Calculated properties

According to PBEsol on r²SCAN geometries, solute Si atoms in hexagonal Zr (zirconium) (No. 194) (remark: the same calculation in r2SCAN missed its lab check on differences between solutes) has an equilibrium activation enthalpy of vacancy-assisted diffusion, with its most stable site as the zero of energy of 3.36 eV. At the optB86b-vdW on r²SCAN geometries level, solute Si atoms in cubic Nb (columbium) (No. 229) (remark: the same calculation in r2SCAN missed its lab check on differences between solutes) shows an equilibrium activation enthalpy of vacancy-assisted diffusion, with its most stable site as the zero of energy of 3.20 eV. At the RPBE on r²SCAN geometries level, solute Al atoms in hexagonal Os (osmium) (No. 194) (remark: the same calculation in r2SCAN missed its lab check on differences between solutes) shows an equilibrium activation enthalpy of vacancy-assisted diffusion, with its most stable site as the zero of energy of 5.57 eV. According to optB86b-vdW on r²SCAN geometries, solute Na atoms in cubic W (wolfram) (No. 229) (remark: the same calculation in r2SCAN missed its lab check on differences between solutes) has an equilibrium activation enthalpy of vacancy-assisted diffusion, with its most stable site as the zero of energy of 4.74 eV. At the optB86b-vdW on r²SCAN geometries level, solute Co atoms in cubic Cu (copper) (No. 225) (remark: the same calculation in r2SCAN missed its lab check on differences between solutes) shows an equilibrium activation enthalpy of vacancy-assisted diffusion, with its most stable site as the zero of energy of 2.04 eV. At the optB86b-vdW on r²SCAN geometries level, solute Cu atoms in hexagonal Ru (elemental ruthenium) (No. 194) (remark: the same calculation in r2SCAN missed its lab check on differences between solutes) shows an equilibrium activation enthalpy of vacancy-assisted diffusion, with its most stable site as the zero of energy of 4.76 eV. According to RPBE on r²SCAN geometries, dissolved Hf in Rh (Fm-3m) (remark: the same calculation in r2SCAN missed its lab check on differences between solutes) has an equilibrium activation enthalpy of vacancy-assisted diffusion, with its most stable site as the zero of energy of 3.29 eV. According to optB86b-vdW on r²SCAN geometries, dissolved Ni in Re (P63/mmc) (remark: the same calculation in r2SCAN missed its lab check on differences between solutes) has an equilibrium activation enthalpy of vacancy-assisted diffusion, with its most stable site as the zero of energy of 5.10 eV. According to r2SCAN meta-GGA, dissolved Si in Ir (Fm-3m) (remark: this method missed its lab check on differences between solutes) has an equilibrium activation enthalpy of vacancy-assisted diffusion, with its most stable site as the zero of energy of 3.20 eV. At the RPBE on r²SCAN geometries level, dissolved Si in Mo (Im-3m) (remark: the same calculation in r2SCAN missed its lab check on differences between solutes) shows an equilibrium activation enthalpy of vacancy-assisted diffusion, with its most stable site as the zero of energy of 3.86 eV. According to PBEsol on r²SCAN geometries, solute Ni atoms in cubic Ta (elemental tantalum) (No. 229) (remark: the same calculation in r2SCAN missed its lab check on differences between solutes) has an equilibrium activation enthalpy of vacancy-assisted diffusion, with its most stable site as the zero of energy of 4.26 eV.